DFT results

| formula | space group | case | functional | strain normal to the (001) plane [%] |
|---|---|---|---|---|
| L10 NiFe | P4/mmm | biaxially strained by -1% in the (001) plane | GGA-PBEsol | 1.001 |
| Ruddlesden–Popper Sr3Co2O5Cl2 | - | biaxially strained by -2% in the (001) plane | GGA-PBEsol | 3.439 |
| Fe2Ni | I4/mmm | -1.6% biaxial strain in the (001) plane | GGA-PBE | 1.446 |
| NbZrO4 | P-4m2 | biaxially strained by -2.4% in the (001) plane | GGA-PBEsol | 1.393 |
| ordered W0.75Mo0.25O3 | P4/mmm | biaxially strained by -0.5% in the (001) plane | GGA-PBEsol | 0.073 |
| litharge (PbO) | - | biaxially strained by -1.5% in the (001) plane | PBE+D3(BJ) | 2.014 |
| Fe2PdNi | P4/mmm | biaxially strained by +1.5% in the (001) plane | GGA-PBEsol | -1.465 |
| Sn2P | I4_1/amd | biaxially strained by +2.25% in the (001) plane | GGA-PBEsol | -1.737 |
| Li4NbO4 | I4/m | biaxially strained by +1% in the (001) plane | GGA-PBEsol | -0.846 |
| MnCoPd3Ni3 | P-4m2 | +0.5% biaxial strain in the (001) plane | GGA-PBEsol | -0.571 |
| anatase TiO2 | I41/amd | -1% biaxial strain in the (001) plane | GGA-PBEsol | 1.610 |
| Si5CGe4 | I-4m2 | biaxially strained by +2% in the (001) plane | GGA-PBE | -1.449 |
| BaSr2Ti3O9 | P4/mmm | biaxially strained by -1.6% in the (001) plane | r²SCAN | 1.090 |
| Li2PbGeS4 | I-4 | biaxially strained by -3% in the (001) plane | GGA-PBEsol | 3.823 |
| HfZrO4 | P-4m2 | +1.6% biaxial strain in the (001) plane | GGA-PBE | -0.595 |
| α-CdIn2Se4 | - | biaxially strained by +1% in the (001) plane | r²SCAN | -1.159 |